## RhW (P4/nmm)
DFT-r2SCAN results
average volume per atom: 15 Å³/atom

## SnGaMg2 (I4/mmm)
DFT-r2SCAN results
average volume per atom: 21 Å³/atom

## Ga3BP4 (Pmm2)
PET-OMAD-S (machine-learned potential) results
average volume per atom: 18 Å³/atom

## CuZn2Ga (P63/mmc)
DFT-r2SCAN results
average volume per atom: 14 Å³/atom

## MgZn4S3Se2 (R3m)
DFT-r2SCAN results
average volume per atom: 21 Å³/atom

## Sr6Sb2AsBr3 (C2/m)
DFT-r2SCAN results
average volume per atom: 36 Å³/atom

## Ti3CO8 (P1)
SevenNet-0 (machine-learned potential) results
average volume per atom: 20 Å³/atom

## GaIrHfMg (F-43m)
DFT (LDA) results
average volume per atom: 16 Å³/atom

## Ga3Ni2Pt (P4/mmm)
DFT-PBEsol results
average volume per atom: 13 Å³/atom

## Cd3SSe2 (P3m1)
DFT (LDA) results
average volume per atom: 26 Å³/atom

## Cu2ScMg (Fm-3m)
TM results
average volume per atom: 16 Å³/atom

## Si5CGe4 (R3m), -1% uniaxial strain along [0001]
DFT-r2SCAN results
average volume per atom: 19 Å³/atom

## PtAgIrNb (Pmmm)
HSE03 results
average volume per atom: 16 Å³/atom

## MgScPt (Cmcm), -4.5% biaxial strain in the (001) plane
BEEF-vdW results
average volume per atom: 18 Å³/atom

## monoclinic NbAlO4
DFT-PBEsol results
average volume per atom: 12 Å³/atom

## Cu3VS3Se (R3m)
AM05+U results
average volume per atom: 20 Å³/atom

## BiOsBa2O6 (R-3), under 3 GPa
DFT-r2SCAN results
remark: not the ground state
average volume per atom: 15 Å³/atom

## Ca4Cl3FAt4 (I-42m)
r²SCAN+D3(BJ) results
average volume per atom: 30 Å³/atom

## InPd3 (Pm-3m)
optB88-vdW results
average volume per atom: 17 Å³/atom

## BiCuO2 (C2/m)
r²SCAN+rVV10 results
average volume per atom: 17 Å³/atom

## Al3BP3Sb (P3m1), under 6 GPa
DFT-r2SCAN results
average volume per atom: 19 Å³/atom

## Ti2ZrSSe5 (Cm)
optB88-vdW results
average volume per atom: 23 Å³/atom

## MnRuPtAl (F-43m)
mBEEF results
average volume per atom: 14 Å³/atom

## Cd2Mg4Te3S3 (P1)
r²SCAN+D3(BJ)-ATM results
average volume per atom: 28 Å³/atom